[r2SCAN+U] orthorhombic UVO₅ (space group Pbcm): mean Bader atomic volume of uranium = 14.9 Å³, mean Bader atomic volume of vanadium = 6.6 Å³, mean Bader atomic volume of oxygen = 14.2 Å³
[DFT-r2SCAN] monoclinic BaIn₂O₄ (space group P2₁/m): mean Bader atomic volume of barium = 25.5 Å³, mean Bader atomic volume of indium = 11.9 Å³, mean Bader atomic volume of oxygen = 15.2 Å³
[r2SCAN+rVV10] monoclinic SnSiTe₃ (space group C2/m): mean Bader atomic volume of tin = 26.4 Å³, mean Bader atomic volume of silicon = 17.2 Å³, mean Bader atomic volume of tellurium = 41.7 Å³
[DFT-r2SCAN] hexagonal Dy₈CoGa₃ (space group P6₃mc): mean Bader atomic volume of dysprosium = 20.6 Å³, mean Bader atomic volume of cobalt = 29.1 Å³, mean Bader atomic volume of gallium = 34.1 Å³
[DFT-r2SCAN] ZnScRhO4 (space group Imma): mean Bader atomic volume of zinc = 11.0 Å³, mean Bader atomic volume of scandium = 8.1 Å³, mean Bader atomic volume of rhodium = 11.9 Å³, mean Bader atomic volume of oxygen = 12.1 Å³
[DFT-r2SCAN] rhombohedral BaCa₂YAu₄ (space group R-3m): mean Bader atomic volume of barium = 27.9 Å³, mean Bader atomic volume of calcium = 14.5 Å³, mean Bader atomic volume of yttrium = 15.6 Å³, mean Bader atomic volume of gold = 34.1 Å³
[DFT-r2SCAN] monoclinic Ca₂AuGe₂ (space group C2/m): mean Bader atomic volume of calcium = 14.4 Å³, mean Bader atomic volume of gold = 28.3 Å³, mean Bader atomic volume of germanium = 28.1 Å³
[DFT-r2SCAN] Nb3WMo8 (space group Immm): mean Bader atomic volume of niobium = 14.5 Å³, mean Bader atomic volume of tungsten = 17.9 Å³, mean Bader atomic volume of molybdenum = 16.6 Å³